[optB88-vdW//rev-vdW-DF2] reaction Rh(CH2CHCHCH2)(Cp)* → Rh(Cp)* + CH2CHCHCH2* on Rh(211) precovered with 7.9 O per nm², A = 1.78 nm² (remark: the same calculation in rev-vdW-DF2 missed its lab check on clean surfaces' barriers; the surface itself rearranges; the layer rearranges into a higher form than its reference, and a lower one may exist; only an estimate, as no saddle converged): activation energy from the adsorbed reactant = 0.40 eV, apparent activation energy relative to the gas-phase reactant = -1.64 eV
[RPBE//rev-vdW-DF2] reaction Co(tmeda)Cl2* → CoCl2* + tmeda* on Si-terminated CoSi2(111) precovered with 6.1 I per nm², 1.49 nm² cell, tmeda: tetramethylethylenediamine (remark: an adsorbed state may be short-lived; the layer rearranges into a higher form than its reference, and a lower one may exist; the search may have missed a lower arrangement of the layer; getting through the layer probably has a higher barrier; the reactant is unbound in this method, so this means little): activation energy from the adsorbed reactant = 1.63 eV
[RPBE//rev-vdW-DF2] reaction AlH(Me-amd)* → Al(Me-amd)* + H* on Cu(111), Me-amd: N,N'-dimethylacetamidinate: activation energy from the adsorbed reactant = 0.01 eV
[r²SCAN+rVV10//rev-vdW-DF2] the reaction Al(CH3CH(CH2)CH3)2(Cp)* → Al(CH3CH(CH2)CH3)2* + (Cp)* on Al-terminated Ni2Al3(10-11) (remark: the same calculation in rev-vdW-DF2 missed its lab check; an adsorbate's ring lies on the surface, and has nearly left its metal): activation energy from the adsorbed reactant = 0.35 eV
[optB88-vdW//rev-vdW-DF2] bromine transfer from adsorbed SiBrI to the Si-terminated HfSi(210) surface (b < c < a setting) to form adsorbed SiI (remark: the same calculation in rev-vdW-DF2 missed its lab check): activation energy from the adsorbed reactant = 0.08 eV
[optB88-vdW//rev-vdW-DF2] reaction Ru(Me-amd)2(CO)2* → Ru(CH3NC(CH3)NCH2)(Me-amd)(CO)2* + H* on Ru(0001) precovered with 4.4 C2H5 per nm², 1.59 nm² cell, Me-amd: N,N'-dimethylacetamidinate (remark: the same calculation in rev-vdW-DF2 missed its lab check on clean surfaces' barriers; the layer rearranges into a higher form than its reference, and a lower one may exist; the search may have missed a lower arrangement of the layer): activation energy from the adsorbed reactant = 0.62 eV, apparent activation energy relative to the gas-phase reactant = -1.58 eV
[optB88-vdW//rev-vdW-DF2] CH3CH2OH* dissociation to CH3CH2O* + H* on PF3/Mo(110) with 3.6 PF3 species/nm², A = 1.12 nm² (remark: the same calculation in rev-vdW-DF2 missed its lab check on clean surfaces' barriers): activation energy from the adsorbed reactant = 0.37 eV, E_a of the reverse step, with the products adsorbed apart as the reference = 1.70 eV, difference in gas-referenced transition-state energy between the covered and clean surfaces (covered − clean) = -0.33 eV
[RPBE//rev-vdW-DF2] SiCl4* scission to SiCl3* + Cl* over Ni-terminated δ-phase Ni2Si (100) (lattice axes b < a < c) carrying 2.9 preadsorbed PF3 per nm², A = 1.05 nm² (remark: the layer rearranges into a higher form than its reference, and a lower one may exist; the saddle is mainly another motion than the bond's breaking; the reactant is unbound in this method, so this means little): activation energy from the adsorbed reactant = 0.87 eV
[optB88-vdW//rev-vdW-DF2] the reaction HI* → H* + I* on Al/Cu-terminated θ-CuAl2(101) (remark: the same calculation in rev-vdW-DF2 missed its lab check; the saddle is mainly another motion than the bond's breaking): activation energy from the adsorbed reactant = 0.06 eV, apparent activation energy relative to the gas-phase reactant = -0.27 eV
[optB88-vdW//rev-vdW-DF2] elementary step Si2Cl6* → 2 SiCl3* on a CoSi(100) slab exposing both Co and Si and precovered with 3.4 PF3/nm², A = 1.17 nm² (remark: the same calculation in rev-vdW-DF2 missed its lab check on clean surfaces' barriers; the barrier may be far too high, as the path may not begin at the reactant's lowest pose; further bonds break past the saddle): activation energy from the adsorbed reactant = 1.98 eV, apparent activation energy relative to the gas-phase reactant = 0.73 eV, difference in gas-referenced transition-state energy between the covered and clean surfaces (covered − clean) = 2.20 eV
[RPBE//rev-vdW-DF2] the reaction cyclo[CH(SiH)CHCHCHCH]* → (Cp)* + SiH* on Si/Ti-terminated Ti5Si3(0001) (remark: the program warned about an electronic state): activation energy from the adsorbed reactant = 0.18 eV
[optB88-vdW//rev-vdW-DF2] reaction Ni(CH2CHCH2)* → Ni* + CH2CHCH2* on Ni/Si-terminated NiSi(010) (axes b < a < c) (remark: the same calculation in rev-vdW-DF2 missed its lab check; only an estimate, as no saddle converged): activation energy from the adsorbed reactant = 0.67 eV